{"formula": "Ti2Pt3Si4", "sg": "Cmce", "xc": "r2SCAN", "worst-axis resistivity scaling figure of merit ρ0 × λ [×10⁻¹⁶ Ω m²]": 44.7}
{"formula": "Ca₃Ag₈Zn₃", "sg": "Immm, No. 71", "xc": "r2SCAN", "worst-axis resistivity scaling figure of merit ρ0 × λ [×10⁻¹⁶ Ω m²]": 16.8}
{"formula": "Ti₃TaRh₂", "sg": "P4/mmm, No. 123", "xc": "r2SCAN", "worst-axis resistivity scaling figure of merit ρ0 × λ [×10⁻¹⁶ Ω m²]": 39.5}
{"formula": "Cu4Au3Ga4", "sg": "P1", "xc": "r2SCAN", "worst-axis resistivity scaling figure of merit ρ0 × λ [×10⁻¹⁶ Ω m²]": 18.1}
{"formula": "TaPd₆Cu₃", "sg": "P2₁/m, No. 11", "xc": "r2SCAN", "worst-axis resistivity scaling figure of merit ρ0 × λ [×10⁻¹⁶ Ω m²]": 32.5}
{"formula": "YRuSi", "sg": "Pnma, No. 62", "xc": "r2SCAN", "worst-axis resistivity scaling figure of merit ρ0 × λ [×10⁻¹⁶ Ω m²]": 30.6}
{"formula": "Y3HfCo8", "sg": "R3m", "xc": "r2SCAN", "worst-axis resistivity scaling figure of merit ρ0 × λ [×10⁻¹⁶ Ω m²]": 20.8, "spin polarization of the current [%]": 38}
{"formula": "La₂MgNi₄Ge₃", "sg": "P4̄m2, No. 115", "xc": "r2SCAN", "worst-axis resistivity scaling figure of merit ρ0 × λ [×10⁻¹⁶ Ω m²]": 28.3}
{"formula": "Hf₂CuGe₄", "sg": "Cmcm, No. 63", "xc": "r2SCAN", "worst-axis resistivity scaling figure of merit ρ0 × λ [×10⁻¹⁶ Ω m²]": 46.7}
{"formula": "YHfNi10", "sg": "Pmmm", "xc": "r2SCAN", "worst-axis resistivity scaling figure of merit ρ0 × λ [×10⁻¹⁶ Ω m²]": 15.1, "spin polarization of the current [%]": 13}
{"formula": "Hf4Ni15Al", "sg": "P4/mmm", "xc": "r2SCAN", "worst-axis resistivity scaling figure of merit ρ0 × λ [×10⁻¹⁶ Ω m²]": 121, "spin polarization of the current [%]": 23}
{"formula": "Sr₂BiMgO₆", "sg": "P2₁/c, No. 14", "xc": "r2SCAN", "worst-axis resistivity scaling figure of merit ρ0 × λ [×10⁻¹⁶ Ω m²]": 77.5, "spin polarization of the current [%]": -100}
{"formula": "Mn₃CoRh₁₂", "sg": "P4/mmm, No. 123", "xc": "r2SCAN", "worst-axis resistivity scaling figure of merit ρ0 × λ [×10⁻¹⁶ Ω m²]": 11.6, "spin polarization of the current [%]": 1}
{"formula": "BaAg₃F₁₂", "sg": "R3̄c, No. 167", "xc": "r2SCAN", "worst-axis resistivity scaling figure of merit ρ0 × λ [×10⁻¹⁶ Ω m²]": 382, "spin polarization of the current [%]": -100}
{"formula": "TiVAl2", "sg": "I4/mmm", "xc": "r2SCAN", "worst-axis resistivity scaling figure of merit ρ0 × λ [×10⁻¹⁶ Ω m²]": 16.3, "spin polarization of the current [%]": 6}
{"formula": "MoPd12Ga3", "sg": "P4/mmm", "xc": "r2SCAN", "worst-axis resistivity scaling figure of merit ρ0 × λ [×10⁻¹⁶ Ω m²]": 35.4, "spin polarization of the current [%]": 2}